Calculated properties

[r2SCAN+rVV10] an antiparallel bilayer of GaSe-type AlS on H-MoTe2 with its upper layer shifted 1/6 of the cell's long diagonal from AbA AccA stacking, sites lettered from the bottom, anions in capitals, strained to a common lattice, AbA BaaB is at 1/3 (remark: not checked against measurements): energy relative to AbA BaaB stacking = 40.41 meV per unit cell, interlayer spacing between the facing atomic planes = 3.784 Å, electrostatic potential step (vacuum above minus below) = 48.8 mV